Simulation summary

Crystal; Symmetry; Case; Theory; Remark; Result; expt.
Al6Cu2RuW; Amm2; -; SOGGA; doubtful: it includes the strain energy of another functional's geometry; formation energy -0.18 eV per atom; -
Cd2SeTe; Pmn21; (100) face, d_slab = 8.9 Å; r2SCAN meta-GGA; -; calculated smallest direct gap 1.802 eV; -
NbYN2O; Ima2; -; MACE-MPA-0+D3(BJ) (machine-learned potential); -; elastic Debye temperature 486.5 K; -
Zr3HfC2N2; Pmm2; molybdenum replacing zirconium (site 3 of 3), substituted fraction x = 1/12; r2SCAN meta-GGA; -; density of states within about 0.4 eV of the Fermi level 0.253 states/eV per atom; -
ZrGeO4; I41/a; Ga substituting for Zr, 1 in 8; r²SCAN+rVV10; -; substitution energy 9.02 eV; -
Zr4CuP; P4/mcc; C substituting for P, 1 in 4; r2SCAN meta-GGA; -; density of states within about 0.4 eV of the Fermi level 0.878 states/eV per atom; -
Pt5RhY2; Pbam; neutral antisite platinum on the yttrium sublattice, 32-site supercell; r2SCAN meta-GGA; -; "mean outward shift of the defect site's first shell of neighbours -0.074 Å; largest shift of a host atom 0.120 Å"; -
LiMgInO3; Imm2; -; DFT (PBEsol); -; "calculated widest gap near the Fermi level 2.529 eV; calculated gap between filled and empty levels 2.529 eV"; -
LuHOSe; P21/m; (100) face, d_slab = 10.1 Å; HSE06 hybrid DFT; -; calculated band gap 3.33 eV; -
ZnTa2Ti2; Fmmm; (010) face, d_slab = 6.5 Å; DFT (PBEsol); -; density of states within about 0.2 eV of the Fermi level 1.458 states/eV per atom; -
lanthanum triiodide; Cmcm; 2D slab, 1 ML; r²SCAN+D3(BJ); -; "mean distance to the nearest neighbour 3.250 Å; height between the outermost atoms 4.869 Å; lattice constant a 4.416 Å; lattice constant b 10.12 Å"; -
AgPtZrMg; F-43m; -; EAM (force field); -; volume 18.6 Å³ per atom; -
MnScSi; P4/nmm; -; r2SCAN meta-GGA; -; "lattice constant a 3.786 Å; lattice constant c 6.747 Å; density 4.394 g/cm³; mean distance to the nearest neighbour 2.558 Å; mean distance from Si to its 9 nearest neighbours 2.645 Å"; MnScSi (Fe2P type, P-62m): density = 4.44 g/cm³ (X-ray density, X-ray diffraction)
CuLa3N3; P4/mmm; neutral lanthanum vacancy (6-fold site), pure-element reservoirs, 28-atom supercell; HSE06 hybrid DFT; doubtful: it includes the strain energy of another functional's geometry; formation energy 4.81 eV; -
Sn3Pd4LaBa2; P-4m2; neutral native tin interstitial, 30-site supercell; r2SCAN meta-GGA; -; density of states within about 0.4 eV of the Fermi level 0.542 states/eV per atom; -
Cu2NiRu; R3m; (11-20) face, d_slab = 7.7 Å; r2SCAN meta-GGA; doubtful: the cells may be in different spin or electronic states, so their differences needn't come from the stated change; surface energy 2.26 J/m²; -
PdAl; P213; Sn substituting for Al, 1 in 16; HSE06 hybrid DFT; doubtful; substitution energy 0.92 eV; -
sodium ozonide; Imm2; (010) face, d_slab = 13.5 Å; DFT (PBEsol); -; calculated band gap 0.00 eV; -
scandium monotelluride; P4/nmm; -; r2SCAN meta-GGA; -; density of states within about 0.4 eV of the Fermi level 0.647 states/eV per atom; -
CuAg3Ba4; Pmm2; -; HSE06 hybrid DFT; -; density of states within about 0.4 eV of the Fermi level 0.628 states/eV per atom; -
W2Ni5Pt; P-4m2; far pair; HSE06 hybrid DFT; doubtful: it includes the strain energy of another functional's geometry; interaction energy of the pair (negative for attraction) 0.044 eV; -
hafnium diboride; -; (10-11)-oriented film, approx. thickness 15 Å, Ti instead of the outermost Hf; PBEsol+DMFT; -; calculated band gap 0.00 eV; -
YNi3Si2; P6/mmm; -; r2SCAN meta-GGA; -; volume 13.7 Å³ per atom; -
Cu2CoCrO4; C2/m; Ga substituting for Cr, 1 in 4; DFT (PBEsol); -; substitution energy 0.49 eV; -